Simulation summary

At the BEEF-vdW level, orthorhombic NbPtSi (0 1 0) (No. 62) (3.8 Å thick) shows an electron work function of 4.68 eV. According to DFT-LDA, a thin (100)-oriented layer of GeHfTe (ca. 10 Å thick) has an electron work function of 4.61 eV.